amorphous In-Ga-Zn-O (In:Ga:Zn = 1:1:4), In atom (bonded to 6 O; 3.90 Å from the defect) at an O vacancy (charge +2; the missing O was bonded to 1 In and 3 Zn; nearest metals Zn at 1.8 Å, Zn at 2.0 Å, Zn at 2.2 Å, In at 2.4 Å and Ga at 3.5 Å) by r2SCAN (remark: such values missed their lab check, which had only other elements; a learned potential made the glass; the sign means little, as η is near 1) -> ¹¹⁵In NMR quadrupolar coupling parameter C_Q 150 MHz, ηQ 0.90
Ge_Si in ScSi(010) (Sc-terminated, site depth 0.4 Å), lattice constants c < a < b by rev-vdW-DF2 (remark: this method missed its lab check on pure metals; run without spin, though it may be magnetic) -> substitution energy E_sub (Ge on the Si site, elemental solid reference states) -0.13 eV
rhombohedral TiBaO3, Mo_Ba by r2SCAN (remark: the spin is unsure) -> unpaired electron count at charge +4 0.0, unpaired electron count at charge +3 1, unpaired electron count at charge +2 2, unpaired electron count at charge +1 3
gas-phase ligand exchange Rh(acac)(cod) + AlCl3 → Rh(cod)Cl + Al(acac)Cl2, acac: acetylacetonate, cod: 1,5-cyclooctadiene by transition-state theory with Eckart tunneling on ωB97M-V//ωB97X-D3(BJ) (remark: not checked against measurements; a lower saddle may exist; a far lower saddle may exist; overstated, as the saddle lies below the reactants) -> log10 of the high-pressure-limit rate constant (cm³ molecule⁻¹ s⁻¹) at 100 °C -10.0, log10 of the high-pressure-limit rate constant (cm³ molecule⁻¹ s⁻¹) at 200 °C -11.0, log10 of the high-pressure-limit rate constant (cm³ molecule⁻¹ s⁻¹) at 300 °C -11.8, log10 of the high-pressure-limit rate constant (cm³ molecule⁻¹ s⁻¹) at 400 °C -12.4
hydroxylated anatase TiO2(001) slab with 4.7 terminally bound OH per nm² of surface, O atom (in C6H15O3Ti; bonded to C and Ti; one of 2 alike) of the adsorbed product of the step O-H* + Ti(OEt)4 → O-Ti(OEt)3* + EtOH, coverage = 0.78/nm2 by PBEsol ΔSCF on r2SCAN+rVV10 geometries (remark: not checked against measurements; the real surface's full reconstruction is left out; the product may have lower forms) -> core-level O 1s binding-energy shift (relative to O bonded to C and Ti in gaseous Ti(OEt)4) 0.21 eV
gas-phase abstraction Al(CH3CH(CH3)O)(CH3)2 + CF3 → Al(CH3CH(CH3)O)(CH2)(CH3) + CHF3 by r2SCAN-D4//ωB97X-D3(BJ) (remark: the same calculation in ωB97M-V missed its lab check on activation energies) -> activation enthalpy ΔH‡ at 298 K for the doublet pathway from isolated reactants 13.4 kJ/mol
H–acac bond cleavage in adsorbed Hacac to give acac* and H* on the (100) face of Ir, Hacac: acetylacetone (enol), acac: acetylacetonate by r2SCAN+rVV10//rev-vdW-DF2 (remark: the same calculation in rev-vdW-DF2 missed its lab check) -> activation energy (Ea) relative to the adsorbed reactant state 0.91 eV, apparent activation energy relative to the gas-phase reactant -1.83 eV
unmodified ZrO2(001) in the monoclinic phase, ordered monolayer of the carboxylic acid C7H6O2 (R-COOH → RCOO* + H*, R = phenyl, H* on a surface anion) by optB88-vdW on rev-vdW-DF2 geometries (remark: this kind of calculation missed its lab check; at one density or more, includes a rearrangement of the surface) -> preferred areal density based on per-molecule energy (2.48 versus 3.73) 2.48 molecules/nm²